First-principles data

With r²SCAN, we obtain for GePN3 (P21, monoclinic) (temperature: 900) a lattice thermal conductivity along the most conductive direction at 900 K (BTE, r2SCAN) of 16.75 W m⁻¹ K⁻¹, an isotropic average of the lattice thermal conductivity tensor at 900 K without isotopic disorder (phonon Boltzmann equation, r2SCAN meta-GGA) of 15.11 W m⁻¹ K⁻¹, a τ_4ph⁻¹/τ_tot⁻¹ for heat-carrying modes (r2SCAN-BTE, T = 900 K) of 10.4 %, a Λ at κ_cum/κ_L = 0.5 (r2SCAN phonon BTE, 900 K) of 77.6 nm, a lattice contribution to the thermal conductivity along a at 900 K (Boltzmann transport, r2SCAN functional) of 14.54 W m⁻¹ K⁻¹ and a r2SCAN lattice thermal conductivity κ_L in the b direction at 900 K from the phonon Boltzmann equation of 16.75 W m⁻¹ K⁻¹.
With r2SCAN+rVV10, we obtain for zirconium nickel stannide half-Heusler (temperature: 900) a lattice thermal conductivity along the most conductive direction at 900 K (BTE, r2SCAN) of 5.99 W m⁻¹ K⁻¹, an isotropic average of the lattice thermal conductivity tensor at 900 K without isotopic disorder (phonon Boltzmann equation, r2SCAN meta-GGA) of 6.15 W m⁻¹ K⁻¹, a τ_4ph⁻¹/τ_tot⁻¹ for heat-carrying modes (r2SCAN-BTE, T = 900 K) of 11.8 %, a Λ at κ_cum/κ_L = 0.5 (r2SCAN phonon BTE, 900 K) of 14.8 nm, a lattice contribution to the thermal conductivity along a at 900 K (Boltzmann transport, r2SCAN functional) of 5.99 W m⁻¹ K⁻¹ and a r2SCAN lattice thermal conductivity κ_L in the b direction at 900 K from the phonon Boltzmann equation of 5.99 W m⁻¹ K⁻¹.
With r²SCAN, we obtain for GaAs (gallium monoarsenide) (temperature: 900) a lattice thermal conductivity along the most conductive direction at 900 K (BTE, r2SCAN) of 11.80 W m⁻¹ K⁻¹, an isotropic average of the lattice thermal conductivity tensor at 900 K without isotopic disorder (phonon Boltzmann equation, r2SCAN meta-GGA) of 11.86 W m⁻¹ K⁻¹, a τ_4ph⁻¹/τ_tot⁻¹ for heat-carrying modes (r2SCAN-BTE, T = 900 K) of 24.3 %, a Λ at κ_cum/κ_L = 0.5 (r2SCAN phonon BTE, 900 K) of 51.5 nm, a lattice contribution to the thermal conductivity along a at 900 K (Boltzmann transport, r2SCAN functional) of 11.80 W m⁻¹ K⁻¹ and a r2SCAN lattice thermal conductivity κ_L in the b direction at 900 K from the phonon Boltzmann equation of 11.80 W m⁻¹ K⁻¹.
With r2SCAN+rVV10, we obtain for chalcopyrite zinc silicon diarsenide (I-42d, tetragonal) (temperature: 900) a lattice thermal conductivity along the most conductive direction at 900 K (BTE, r2SCAN) of 6.48 W m⁻¹ K⁻¹, an isotropic average of the lattice thermal conductivity tensor at 900 K without isotopic disorder (phonon Boltzmann equation, r2SCAN meta-GGA) of 6.34 W m⁻¹ K⁻¹, a τ_4ph⁻¹/τ_tot⁻¹ for heat-carrying modes (r2SCAN-BTE, T = 900 K) of 24.4 %, a Λ at κ_cum/κ_L = 0.5 (r2SCAN phonon BTE, 900 K) of 78.1 nm, a lattice contribution to the thermal conductivity along a at 900 K (Boltzmann transport, r2SCAN functional) of 6.48 W m⁻¹ K⁻¹ and a r2SCAN lattice thermal conductivity κ_L in the b direction at 900 K from the phonon Boltzmann equation of 6.48 W m⁻¹ K⁻¹.